First-principles data

compound & system & theory & remark & thermodynamic threshold energy at 0 K [eV] \\
\hline
dissociative electron attachment to gas-phase BHCl yielding BH⁻ + Cl & - & r2SCAN-D4//ωB97X-D3(BJ) & not checked against measurements & 4.45 \\
gas-phase dissociative ionization e⁻ + ZnEt2(NH3) → ZnEt(NH3) + C2H5⁺ + 2 e⁻ & - & PBE0-D3(BJ)//ωB97X-D3(BJ) & not checked against measurements & 10.90 \\
gas-phase ion-pair formation e⁻ + WCl5(SMe2) → WCl5⁻ + Me2S⁺ + e⁻ & - & ωB97M-V//ωB97X-D3(BJ) & not checked against measurements & 5.96 \\
the gas-phase dissociative electron attachment e⁻ + Nb(NtBu)H3 → Nb(NtBu)H2⁻ + H & - & CCSD(T)//ωB97X-D3(BJ) & not checked against measurements; some of this molecule's thresholds have a large triples correction & 2.01 \\
gas-phase dissociative electron attachment e⁻ + GeEtCl2 → GeEtCl⁻ + Cl & - & ωB97M-V//ωB97X-D3(BJ) & not checked against measurements & 1.62 \\
gas-phase dissociative ionization e⁻ + GeF4(NCMe) → GeF4 + MeCN⁺ + 2 e⁻ & NCMe: acetonitrile & r2SCAN-D4//ωB97X-D3(BJ) & not checked against measurements & 12.03 \\
gas-phase ion-pair formation e⁻ + Sn(allyl)Cl3 → Sn(allyl)Cl2⁺ (rearranged) + Cl⁻ + e⁻ & - & PBE0-D3(BJ)//ωB97X-D3(BJ) & not checked against measurements & 7.20 \\
gas-phase dissociative ionization e⁻ + Hf(OMe)4(NHMe2) → Hf(OMe)4⁺ + HNMe2 + 2 e⁻ & - & B2GP-PLYP-D3(BJ)//ωB97X-D3(BJ) & not checked against measurements & 9.99 \\
the gas-phase dissociative electron attachment e⁻ + SnF(NH2)2 → SnF(NH2) + NH2⁻ & - & r2SCAN-D4//ωB97X-D3(BJ) & not checked against measurements & 0.66 \\
gas-phase dissociative electron attachment e⁻ + Se(OEt) → Se + OEt⁻ & - & r2SCAN-D4//ωB97X-D3(BJ) & not checked against measurements & 0.83 \\
dissociative electron attachment to gas-phase IrF(CO) yielding Ir(CO)⁻ + F & - & r2SCAN-D4//ωB97X-D3(BJ) & not checked against measurements; includes a large, rough spin-orbit shift & 3.06 \\
gas-phase dissociative electron attachment e⁻ + Hhfac → CF3C(OH)CC(O)CF3 + H⁻ & parent molecule: hexafluoroacetylacetone (enol) & B2GP-PLYP-D3(BJ)//ωB97X-D3(BJ) & not checked against measurements & 4.55 \\
the gas-phase dissociative electron attachment e⁻ + EtCOMe → CH3CO + C2H5⁻ & parent molecule: 2-butanone & B2GP-PLYP-D3(BJ)//ωB97X-D3(BJ) & not checked against measurements & 3.75 \\
gas-phase dissociative ionization e⁻ + RhCp(N2) → RhCp⁺ + N2 + 2 e⁻ & - & r2SCAN-D4//ωB97X-D3(BJ) & not checked against measurements; a ground state's spin is unsure & 7.70 \\
the gas-phase dissociative ionization e⁻ + IrF2Cl2 → IrFCl2⁺ + F + 2 e⁻ & - & r2SCAN-D4//ωB97X-D3(BJ) & not checked against measurements; a ground state's spin is unsure & 13.36 \\
process NbBr(g) + e⁻ → Nb(g) + Br⁺(g) + 2e⁻ & - & ωB97M-V//ωB97X-D3(BJ) & not checked against measurements; includes a large, rough spin-orbit shift & 15.54 \\
gas-phase dissociative electron attachment e⁻ + GeEtCl3 → GeEtCl2⁻ + Cl & - & ωB97M-V//ωB97X-D3(BJ) & not checked against measurements & 1.13 \\
gas-phase dissociative electron attachment e⁻ + CuCp(OH) → CuCp⁻ + OH & - & PBE0-D3(BJ)//ωB97X-D3(BJ) & not checked against measurements; the double hybrid and the other functionals disagree; a structure keeps a stray imaginary mode & 2.10 \\
the gas-phase dissociative electron attachment e⁻ + nPrCHO → CH3CH2CH2CO⁻ + H & parent molecule: butanal & PBE0-D3(BJ)//ωB97X-D3(BJ) & not checked against measurements & 3.38 \\
the gas-phase ion-pair formation e⁻ + ZrCl4(PMe3) → ZrCl3(PMe3)⁺ + Cl⁻ + e⁻ & - & r2SCAN-D4//ωB97X-D3(BJ) & not checked against measurements & 6.95 \\
gas-phase dissociative ionization e⁻ + BMeF → BF + CH3⁺ + 2 e⁻ & - & r2SCAN-D4//ωB97X-D3(BJ) & not checked against measurements & 12.51 \\
gas-phase DEA channel CuF(NH₂) + e⁻ → CuF + NH₂⁻ & - & ωB97M-V//ωB97X-D3(BJ) & not checked against measurements; the double hybrid and the other functionals disagree & 1.91 \\
gas-phase dissociative electron attachment e⁻ + LaMe2(OH) → LaMe2 + OH⁻ & - & B2GP-PLYP-D3(BJ)//ωB97X-D3(BJ) & not checked against measurements & 3.52 \\
gas-phase dissociative electron attachment e⁻ + SiMe3(O2CH) → SiMe2(O2CH) + CH3⁻ & - & ωB97M-V//ωB97X-D3(BJ) & not checked against measurements & 3.91 \\
the gas-phase dissociative electron attachment e⁻ + PtOCl2 → PtCl2⁻ + O & - & B2GP-PLYP-D3(BJ)//ωB97X-D3(BJ) & not checked against measurements; a ground state's spin is unsure & -1.00 \\
gas-phase dissociative ionization e⁻ + furan → C4H3O (SMILES [c]1ccoc1) + H⁺ + 2 e⁻ & - & CCSD(T)//ωB97X-D3(BJ) & - & 18.72 \\
dissociative (e,2e) reaction of gas-phase HfO(OH)₂ leading to neutral Hf(OH)₂ and the O⁺ ion & - & PBE0-D3(BJ)//ωB97X-D3(BJ) & not checked against measurements & 20.73 \\
gas-phase dissociative ionization e⁻ + SiF3(OiPr) → SiF3 + OiPr⁺ (rearranged) + 2 e⁻ & - & CCSD(T)//ωB97X-D3(BJ) & not checked against measurements & 11.24 \\
the gas-phase ion-pair formation e⁻ + BCl2(OMe) → BCl(OMe)⁺ + Cl⁻ + e⁻ & - & B2GP-PLYP-D3(BJ)//ωB97X-D3(BJ) & not checked against measurements & 8.07 \\
gas-phase dissociative ionization e⁻ + SnMe3(dmae) → SnMe3 + dmae⁺ (rearranged) + 2 e⁻ & dmae: 2-dimethylaminoethoxo & r2SCAN-D4//ωB97X-D3(BJ) & not checked against measurements & 8.40 \\
gas-phase dissociative ionization e⁻ + AlMe2(OtBu) → AlMe(OtBu)⁺ + CH3 + 2 e⁻ & - & B2GP-PLYP-D3(BJ)//ωB97X-D3(BJ) & not checked against measurements & 9.57 \\
gas-phase ion-pair formation e⁻ + n-C3F7OCF=CF2 → CF2OCFCF2⁺ + C2F5⁻ + e⁻ & parent molecule: perfluoro(propyl vinyl ether) & r2SCAN-D4//ωB97X-D3(BJ) & not checked against measurements & 9.85 \\